Computed values

Task: estimate the the study of a defect (r²SCAN+rVV10, against HSE06's band edges) result for a magnesium dopant on an aluminum site (Mg(Al)) in ordered In0.875Al0.125As in F-43m, no. 216.
Answer: defect's formation energy in mid-gap, under the growth that favours it 0.30 eV and defect's formation energy in mid-gap on its cheapest site, under the growth that favours it 0.30 eV

Task: estimate the the study of a defect (r²SCAN+rVV10, against HSE06's band edges) result for a missing tellurium atom (v(Te)) in RbInTe2 in I4/mcm, no. 140.
Answer: defect's formation energy in mid-gap, under the growth that favours it 1.24 eV